Compound & Space group & Method & Result \\
\hline
Sc$_{6}$GaAs$_{2}$ & P$\bar{6}$2m & DFT (r2SCAN) & 4s-projected electron count per As site in the occupied bands 1.6; DOS-weighted average of E − E$_{F}$ over occupied As 4s states -11.74 eV; 4p-projected electron count per As site in the occupied bands 4.1; DOS-weighted average of E − E$_{F}$ over occupied As 4p states -3.79 eV \\
C12H8Ag2N8O6 & C2/c & r2SCAN+rVV10 & 2p-projected electron count per N site in the occupied bands 2.9; occupied N 2p band centre relative to the VBM -5.94 eV; 1s-projected electron count per H site in the occupied bands 0.6; occupied H 1s band centre relative to the VBM -6.95 eV \\